First-principles data

SevenNet-l3i5 (machine-learned potential) run on Co4Ag3 [I4/mmm] finished: bulk modulus = 144 GPa